First-principles data

r2SCAN+rVV10 run on zero-bias MIM junction of FE Hf₀.₅Zr₀.₅O₂(001) (Pca2_1) with Mo(110) on both sides, 8 cation planes thick, ordered alloy, bcc Mo strained to fit the film, abrupt single-domain model, polarization counted from cubic fluorite, with V in place of all the outermost cations and 1/2 O added for each outermost cation at its top interface, polarized away from the top interface, planes counted from the interface that the polarization points away from (remark: not checked against measurements) finished: average Bader charge of the cations in cation plane 1 = 2.01 e, average Bader charge of the cations in cation plane 2 = 2.66 e, average Bader charge of the cations in cation plane 3 = 2.67 e, average Bader charge of the cations in cation plane 4 = 2.67 e, average Bader charge of the cations in cation plane 5 = 2.67 e, average Bader charge of the cations in cation plane 6 = 2.67 e
r2SCAN+rVV10 run on zero-bias MIM junction of FE Hf₀.₅Zr₀.₅O₂(111) (Pca2_1) with Ru(0001) on both sides, 6 cation planes thick, ordered alloy, hcp Ru strained to fit the film, abrupt single-domain model, polarization counted from cubic fluorite, with Sn in place of all the outermost cations at its top interface, polarized away from the top interface, planes counted from the interface that the polarization points away from (remark: not checked against measurements; the film became distorted at an interface) finished: average Bader charge of the cations in cation plane 1 = 2.15 e, average Bader charge of the cations in cation plane 2 = 2.67 e, average Bader charge of the cations in cation plane 3 = 2.68 e, average Bader charge of the cations in cation plane 4 = 2.68 e, average Bader charge of the cations in cation plane 5 = 2.67 e, average Bader charge of the cations in cation plane 6 = 2.54 e